Simulation summary

| compound | symmetry | case | functional | remark | DOS within ~0.2 eV of E_F [states/eV per atom] |
|---|---|---|---|---|---|
| Pt2TaSe3Te3 | Cm, #8 | - | OFR2 | - | 0.479 |
| AlPd8 | I4/mmm, #139 | - | r2SCAN+D3(BJ)-ATM+SOC | - | 1.027 |
| Y4N3(11-20) surface | R-3m, #166 | film thickness 3.5 Å | r2SCAN meta-GGA | - | 0.574 |
| In5Ti2 | - | slab model of the (100) surface, approximately 10 Å thick, with Cd on the outermost In sites | HSE06 hybrid DFT | doubtful | 0.368 |